PET-OMat-S (machine-learned potential) predicts that C4GeSi4Sn (space group I-4) has a volume of 13 Å³ per atom.

r2SCAN meta-GGA predicts that Ge4Ni4Pt3 (space group P3m1) has a lattice constant a of 3.956 Å, a lattice constant c of 11.50 Å, a density of 11.83 g/cm³, a mean distance to the nearest neighbour of 2.405 Å, a shortest distance from Pt to its first shell of neighbours of 2.419 Å and a longest distance from Pt to its first shell of neighbours of 2.907 Å.

PBEsol+DMFT gives NiO8Sb2Ti (space group Cmmm) a largest lasting moment of a d shell in the paramagnet of 1.857 μB and a largest instantaneous moment of a d shell of 1.899 μB.

DFT (PBEsol) gives CaO6SnTe (space group P312) (uniaxial strain ε = +2% along [1-100]) a mean electron mass of 0.40 electron masses.

r2SCAN meta-GGA gives VBr3 (vanadium tribromide) (space group C2/m) (antiferromagnetic order between adjacent (001) planes) a largest spin moment on one atom of 1.906 μB.

PET-OMat-S (machine-learned potential) gives Ca2RuBiO6 (space group C2/m) a lowest optical phonon at the zone centre (negative if imaginary) of 36.14 cm⁻¹.

DFT-LDA gives Se6Sn2Zr (space group P-3m1) a mean electron mass of 0.42 electron masses.

PET-MAD-S 1.6 (machine-learned potential) gives C3Nb2V2 (space group C2/m) a shear modulus (Hill average) of 133.1 GPa, a Young's modulus (Hill average) of 334.6 GPa, a Poisson's ratio (Hill average) of 0.257, a longitudinal speed of sound in a polycrystal of 7.730 km/s, a transverse speed of sound in a polycrystal of 4.420 km/s and an elastic Debye temperature of 652.1 K.

TM gives CoGaNi2 (space group P4/mmm) a net moment of 0.5 μB per atom.

MACE-MPA-0 (machine-learned potential) gives CuMnPt2Sn2Ti2 (space group P-4m2) a volume of 16 Å³ per atom.

HSE06 hybrid DFT gives Ga6NP5 (space group P3m1) a calculated band gap of 0.4 eV.

MACE-MPA-0 (machine-learned potential) gives Co2CrSn (space group Fm-3m) a bulk modulus of 156 GPa.

MS1 gives HgN3 (mercury(I) azide) (space group P21/c) a calculated smallest direct gap of 2.846 eV.

r2SCAN meta-GGA gives Ca2GeNb2Sn (space group Cmcm) a longest distance from Sn to its first shell of neighbours of 3.363 Å.

DFT (PBEsol) predicts that Fe2Mn3Pt (space group P-3m1) ((0001) biaxial strain, ε = -2.4%) has a volume of 12 Å³ per atom.

HSE06 hybrid DFT predicts that Lu2SeSn (space group R-3m) has a bulk modulus of 58 GPa.